First-principles data

| Formula | System | Theory | Mean length of the stretching bonds [Å] |
|---|---|---|---|
| α-cristobalite SiO2(101) with a single-silanol density of 4.9 nm⁻² | band of the O-C stretch of CH3 bonded to O (the 2nd highest in wavenumber of 3 such; one mode per cell) at the reacting site before the step O-Hf(OMe)3* + H2O → O-Hf(OH)(OMe)2* + MeOH (earlier: Hf(OMe)4 monomer binds at O-H and loses OMe as MeOH), 1.6 nm² cell | PBEsol | 1.413 |